Simulation summary

cubic CoSi$_{2}$(100) surface [Fm$\bar{3}$m], outer planes as cut: Co/Si2/Co/Si2 at depths of 0.0/1.3/2.7/4.0 Å / r2SCAN+rVV10//rev-vdW-DF2 (remark: not checked against measurements) / surface formation energy (at mid-range chemical potentials): 3.39 J/m^2
wurtzite GaN with Zn on 4.17% of the cation sites and Ti on 4.17% of the cation sites, stress-free, one quasi-random Ga44Zn2Ti2N48 cell / HSE06 hybrid DFT (remark: not checked against measurements) / longitudinal wave velocity along the c axis at constant electric displacement: 8.04 km/s
fluorite CeO$_{2}$, H$_{\mathrm{i}}$ center / DD-RSH-CAM / minimum H–O interatomic distance in charge state +1: 0.96 angstrom / minimum H–O interatomic distance in charge state 0: 0.96 angstrom / minimum H–O interatomic distance in charge state -1: 2.43 angstrom
(3 NH$_{2}$ + 1 NH$_{3}$) per 4 top Al atoms on AlN(0001), reaction Mo(cht)(CO)3 → Mo(cht)(CO)2* + CO (Mo(cht)(CO)3 = tricarbonyl(cycloheptatriene)molybdenum), lateral cell area 1.00 nm², under 10 Pa of gas / transition-state theory on ωB97M-V//r2SCAN+rVV10 (remark: r2SCAN+rVV10 missed its lab check on sticking probabilities; the polar slab has an unscreened field) / activation energy for reaction out of the adsorbed state from the Arrhenius equation at 250 °C: 1.59 eV / log10 of the rate constant from the adsorbed state in s⁻¹ at 250 °C: -2.5 / decadic logarithm of the reverse reaction rate constant, k in s⁻¹, at 250 °C: 5.1 / log10 of the reactive sticking coefficient at 250 °C: -13.9
gas-phase reaction Al(CH3CH(CH2)CH3)2(iPr-amd) → Al(CH3CH(CH2)CH3)(iPr-amd)(CH3) + CH3CHCH2, iPr-amd: N,N'-diisopropylacetamidinate / PBE0-D3(BJ) (remark: the same calculation in ωB97M-V missed its lab check on main-group barriers) / activation enthalpy at 298 K (one step): 230.3 kJ mol⁻¹ / activation entropy at 298 K and 1 bar (one step): -17 J/(mol K)
amorphous Ga-Zn oxide (Ga:Zn = 2:1), Ga atom (bonded to 4 O; 3.52 Å from the defect) at interstitial H (charge +1; as a hydroxyl; nearest metals Ga at 2.4 Å, Zn at 2.5 Å, Ga at 2.7 Å, Ga at 2.8 Å and Zn at 2.8 Å) / r2SCAN meta-GGA (remark: such values missed their lab check; a learned potential made the glass) / ⁷¹Ga quadrupolar coupling constant C_Q: 22.4 MHz / electric-field-gradient (EFG) asymmetry η: 0.66
amorphous InGaZnO4 of low density (5.24 g/cm³), Ga atom (bonded to 4 O; 2.34 Å from the defect) at interstitial H (charge +1; as a hydroxyl; nearest metals Ga at 2.3 Å, Zn at 2.5 Å, In at 2.6 Å, Ga at 2.8 Å and Zn at 3.4 Å) / r2SCAN meta-GGA (remark: such values missed their lab check; a learned potential made the glass; includes a lasting rearrangement of the glass) / ⁷¹Ga quadrupolar coupling constant C_Q: -11.9 MHz / electric-field-gradient (EFG) asymmetry η: 0.53
reaction Ru(cymene)(chd)* → Ru(cyclo[C(C(CH3)2)CHCHC(CH3)CHCH])(chd)* + H* on Ru(0001), chd: 1,3-cyclohexadiene, cymene: p-cymene / RPBE//rev-vdW-DF2 (remark: the reactant is unbound in this method, so this means little) / energy barrier for the surface reaction from the adsorbed initial state: 0.44 eV